DFT results

Task: estimate the r2SCAN+rVV10 result for CsP4N7 (Pnma, no. 62).
Answer: magnetization M 0.00 μB per atom